Simulation summary

At the HSE06 ΔSCF on r2SCAN geometries level, an O atom (neighbours Ga at 1.85 Å (which has 4 O), Zn at 1.89 Å (4 O), Zn at 1.98 Å (4 O), Ga at 2.17 Å (5 O); 2.5 Å from the defect) at interstitial H (charge -1; as H on metal; nearest metals Ga at 1.6 Å, Zn at 2.2 Å, Ga at 2.5 Å, Zn at 2.9 Å and Zn at 3.0 Å) in amorphous GaZnO_x (Ga/Zn = 1/1) (remark: not checked against measurements; a learned potential made the glass; usually not the lowest form at this charge; without the cell's charged background, about 0.2 eV higher per unit of positive charge) shows a core-level O 1s binding-energy shift (relative to its element's mean in the defect-free film) of 0.46 eV.
According to HSE06 ΔSCF on r2SCAN geometries, an O atom (neighbours Ga at 1.80 Å (which has 5 O), In at 2.03 Å (6 O), In at 2.11 Å (6 O); 3.92 Å from the defect) at an O vacancy (charge 0; the missing O was bonded to 1 In, 1 Ga and 2 Zn; nearest metals Ga at 1.3 Å, Zn at 1.8 Å, Zn at 1.9 Å, In at 2.4 Å and In at 3.3 Å) in a-InGaZnO (In:Ga:Zn = 2:3:1) (remark: not checked against measurements; a learned potential made the glass) has a core-level O 1s binding-energy shift (relative to its element's mean in the defect-free film) of -1.08 eV.
According to r2SCAN ΔSCF, an O atom (neighbours In at 2.17 Å (which has 5 O), In at 2.18 Å (6 O), In at 2.18 Å (5 O), In at 2.29 Å (6 O)) in amorphous InGaO_x (In/Ga = 2/1) (defect-free quenched configuration #7) (remark: not checked against measurements; a learned potential made the glass) has a core-level O 1s binding-energy shift (relative to its element's mean in the defect-free film) of 0.25 eV.
According to HSE06 ΔSCF on r2SCAN geometries, an O atom (neighbours Ga at 1.88 Å (which has 4 O), In at 2.09 Å (5 O), In at 2.15 Å (5 O); 2.45 Å from the defect) at an O vacancy holding one H (charge +1; as H on metal; the missing O was bonded to 3 In and 1 Ga; nearest metals Ga at 1.8 Å, In at 2.2 Å, In at 2.3 Å, In at 2.8 Å and Ga at 3.4 Å) in amorphous InGaO_x (In/Ga = 3/1) (remark: not checked against measurements; a learned potential made the glass; without the cell's charged background, about 0.2 eV higher per unit of positive charge) has a core-level O 1s binding-energy shift (relative to its element's mean in the defect-free film) of 0.58 eV.
According to HSE06 ΔSCF, an O atom (bonded to 1 C at 1.30 Å and 1 In at 2.22 Å with an angle of 110°; bonded to the added C; 1.4 Å into the amorphous In3GaZn2O8 from the interface) at C on O's site with added H (charge +7; 0.6 Å into the amorphous In3GaZn2O8 from the interface) in a stack of amorphous Al2O3/amorphous In3GaZn2O8 heterostructure (remark: atoms' shifts narrowly missed their lab check; one small model of the interface; includes a wider rearrangement of the stack; an unsure alignment; atoms move off their sites) has a core-level O 1s binding-energy shift (relative to the same atom without the defect) of 2.45 eV.
At the HSE06 ΔSCF level, an O atom (bonded to 2 Si at 1.57 to 1.59 Å with an angle of 161°; 2.3 Å from the defect's centre; 0.2 Å into the amorphous HfO2 from the SiO2/HfO2 interface nearest the channel's lower face) at interstitial H (charge -1; 0.3 Å into the amorphous HfO2 from the SiO2/HfO2 interface nearest the channel's lower face) in a stack of HfO2 on SiO2/Si(110) (remark: atoms' shifts narrowly missed their lab check; one small model of the interface; includes this model's interface dipole) shows a core-level O 1s binding-energy shift (relative to the mean line inside the amorphous SiO2 on the channel's upper face without the defect) of -0.98 eV.
At the RPBE ΔSCF on r2SCAN+rVV10 geometries level, an O atom (bonded to H and P; one of 2 alike) of intact adsorbed BuPO3H2 on adsorbate-free Cu(111) (coverage 0.67 × 10¹⁴ cm⁻²) (remark: not checked against measurements) shows a core-level O 1s binding-energy shift (relative to O bonded to H and P in gaseous BuPO3H2, after adding the adsorbate-free surface's work function) of -1.73 eV.
At the r2SCAN ΔSCF on r2SCAN+rVV10 geometries level, an O atom (bonded to C and Si) of intact adsorbed Si(OEt)4 on clean TiN(100) surface (coverage 0.86 × 10¹⁴ cm⁻²) (remark: not checked against measurements; the hole is probably overscreened in this small cell) shows a core-level O 1s binding-energy shift (relative to O bonded to C and Si in gaseous Si(OEt)4, after adding the adsorbate-free surface's work function) of -1.68 eV and a final-state (screening) part of the O 1s shift (relative to O bonded to C and Si in gaseous Si(OEt)4, after adding the adsorbate-free surface's work function) of -1.58 eV.
At the HSE06 ΔSCF on r2SCAN geometries level, an O atom (neighbours In at 2.07 Å (which has 5 O), In at 2.10 Å (6 O), In at 2.10 Å (5 O)) in a-InGaZnO (In:Ga:Zn = 3:1:1) (defect-free quenched configuration #5) (remark: not checked against measurements; a learned potential made the glass) shows a core-level O 1s binding-energy shift (relative to its element's mean in the defect-free film) of -0.62 eV.
At the HSE06 ΔSCF on r2SCAN+rVV10 geometries level, an O atom (in C4H10InO3; bonded to 2 O) of the adsorbed product of the step O-InEt2* + O3 → O-InEt(OOOEt)* (earlier: InEt3 binds at O-H and loses Et as C2H6) on hydroxylated α-cristobalite SiO2(101) (single silanols, 4.9 OH/nm²) (coverage 0.61 × 10¹⁴ cm⁻²) (remark: not checked against measurements; the product may have lower forms) shows a core-level O 1s binding-energy shift (relative to O bonded to 2 O in gaseous O3) of -7.11 eV.
At the HSE06 ΔSCF on r2SCAN geometries level, an O atom (neighbours Zn at 2.02 Å (which has 5 O), Zn at 2.05 Å (5 O), In at 2.23 Å (5 O), In at 2.31 Å (6 O); 2.51 Å from the defect) at an O vacancy with one H 2.0 Å away (charge -1; as H on metal; the missing O was bonded to 3 In and 1 Zn; the metals nearest to the vacant site are Zn at 1.5 Å, In at 2.0 Å, In at 2.3 Å, In at 2.8 Å and In at 3.0 Å) in amorphous InZnO_x (In/Zn = 1/1) (remark: not checked against measurements; a learned potential made the glass; it may ionize in a larger cell; metals trap two of the electrons, and in HSE06 such forms are almost never as stable as charge +1; without the cell's charged background, about 0.2 eV higher per unit of positive charge) shows a core-level O 1s binding-energy shift (relative to its element's mean in the defect-free film) of -1.11 eV.
According to r2SCAN ΔSCF, a Nb-on-Hf substitution paired with the N interstitial in monoclinic HfO2 (charge +2, atom: O with 1 N at 1.44 Å, 2 Hf at 2.16 to 2.41 Å and 1 Nb at 2.19 Å, 1.4 Å from the defect) (remark: such values missed their lab check) has a core-level O 1s binding-energy shift (relative to the same site in the perfect crystal) of 2.88 eV, a core-level O 1s binding-energy shift (relative to the mean over O's sites in the perfect crystal) of 2.64 eV, an initial-state part of the O 1s shift (relative to the same site in the perfect crystal) of 3.00 eV and a final-state (screening) part of the O 1s shift (relative to the same site in the perfect crystal) of -0.12 eV.